Computed values

B3LYP-D4/C-PCM gives the reaction of HCl with Zn(OH)(H2O)2–SeH (model compound for ZnSe) that cleaves the Zn–Se linkage in aqueous solution (pathway with the new ligand coordinating to the metal first, 3 additional explicit waters, preformed etchant complex at 1 mol/L) (remark: this method missed its lab check; the metal has fewer neighbors than in many solids, so may react far more easily than its film; the metal may hold too few waters; ωB97M-V's barriers on metals are below measured ones) a G(top) − G(bottom) at 25 °C for the two points that set the ωB97M-V barrier of 56.5 kJ mol⁻¹.
B3LYP-D4/C-PCM predicts that the Si-O bond-breaking step in wet etching of Hf silicate by aqueous HF2⁻ (cluster model Si(OH)3-OHf(OH)3) (3 extra explicit H2O, [etchant] = 1 M, associative pathway) (remark: this method missed its lab check; the metal has fewer neighbors than in many solids, so may react far more easily than its film; the metal may hold too few waters; forms with a further bridge, which can be much lower, were left out) has a G(top) − G(bottom) at 25 °C for the two points that set the ωB97M-V barrier of 77.3 kJ mol⁻¹.